DFT results

According to DFT (r2SCAN), hydrogen at an interstitial site (H_i) in ZnTe in F-43m (charge -1, C2v symmetry, atom: the defect's H, with 2 Zn as neighbours) has an on-site force constant (stiffest axis, with all other atoms held) of 6.97 eV/Å², an on-site force constant (middle axis, with all other atoms held) of 4.62 eV/Å², an on-site force constant (softest axis, with all other atoms held) of 1.70 eV/Å² and a harmonic zero-point energy with H less that with D of 57 meV.
According to DFT (r2SCAN), Be on Ga's site next to P on N's site in wurtzite GaN in P63mc (charge +1, C1 symmetry, atom: the defect's Be, with 3 N and 1 P as neighbours) has an on-site force constant (stiffest axis, with all other atoms held) of 16.6 eV/Å², an on-site force constant (middle axis, with all other atoms held) of 16.3 eV/Å² and an on-site force constant (softest axis, with all other atoms held) of 7.71 eV/Å².
At the DFT (r2SCAN) level, the nitrogen-vacancy pair (NO–VO) in α-Al2O3 in R-3c (charge +3, C2 symmetry, atom: the defect's N, with 1 O and 2 Al as neighbours) shows an on-site force constant (stiffest axis, with all other atoms held) of 46.0 eV/Å², an on-site force constant (middle axis, with all other atoms held) of 14.9 eV/Å² and an on-site force constant (softest axis, with all other atoms held) of 3.87 eV/Å².
According to DFT (r2SCAN), hydrogen at an interstitial site (H_i) in tetragonal SrTiO3 (charge +1, C1 but nearly C2v symmetry, atom: the defect's H, with 1 O, 2 Ti and 2 Sr as neighbours) (remark: the perfect host has unstable modes in r2SCAN) has an on-site force constant (stiffest axis, with all other atoms held) of 45.6 eV/Å², an on-site force constant (middle axis, with all other atoms held) of 3.31 eV/Å², an on-site force constant (softest axis, with all other atoms held) of 1.77 eV/Å² and a harmonic zero-point energy with H less that with D of 90 meV.